Computed values

Cu₂O(100) representing native copper oxide (bridging OH density 5.6 nm⁻²) versus a-SiO₂ (OH density 4.1 nm⁻²), initial uptake of MoCl5 after the inhibitor (dimethylamino)trimethylsilane (100 Pa; a full layer wherever it stays), precursor at 10 Pa
functional: transition-state theory on optB88-vdW//r²SCAN+rVV10 (no better than guessing on published processes)
remark: r2SCAN+rVV10 missed its lab check on sticking probabilities; first steps on ideal surfaces, not a film's selectivity; one patch of a glass that a learned potential made; the slab has a lower form; this approach missed its lab check on selectivity; uptake on oxidised Cu is rough
log10 of the uptake rate on oxidised Cu over that on SiO₂ at 250 °C: -3.9